Computed values

Formula; Theory; Formation energy from the elements [eV atom⁻¹]; experimental value
tistarite (Ti2O3); revPBE+D3; -2.81; formation enthalpy -367 kcal/mol (298 K)